Calculated properties

Calculations on ErBiO3 (R3c) with r2SCANh, of the electrons alone, at long wavelengths yield a birefringence of 0.028 and a refractive index of 2.139.
Calculations on Sr4Hg3Tl (I4/mmm) with r2SCAN yield a shear modulus of 19 GPa and a Young's modulus of 48 GPa.
With r2SCAN, we obtain for tetragonal zirconium trialuminide(116) a work function of 4.16 eV. In the lab, ZrAl3 (phase not stated) shows a work function of 3.31 eV (1400 K, approximate).
Calculations on HgCd3Te4 (P-43m) with r2SCAN+rVV10 yield a bulk modulus of 43 GPa.
With r2SCAN, we obtain for ScHf6N(110) (C2/c) a surface energy of 2.10 J/m².
Calculations on LiGaTeS (I212121) with perturbation theory (r2SCAN) yield an electronic permittivity, as AMSET was given it of 5.8.
Calculations on Zr2NiGa3 (Cm) with linear response in r2SCAN yield an electron-phonon coupling λ of 0.36.
With r2SCAN, we obtain for MgBeS2 (I-42d) a calculated band gap of 3.66 eV.
Calculations on FeAlTeO6 (P-31c) with r2SCAN+U yield a net magnetic moment of 0.00 μB per atom.
With r2SCAN, we obtain for the (0001) surface of ZrNi3Ga2 (P63/mmc) a work function of 4.41 eV.
With HSE06, we obtain for Ba5Bi3O (I4/mcm) a calculated least direct gap of 0.44 eV.
With r2SCAN+rVV10, we obtain for calcium telluride (F-43m) a density of 3.19 g/cm³, an energy above competing phases of 330 meV/atom and a cohesive energy of 3.96 eV/atom. When CaTe (B1, Fm-3m) is measured, the density is 4.33 g/cm³. When CaTe (Fm-3m) is measured, the cohesive energy is 3.43 eV per atom (heats of formation).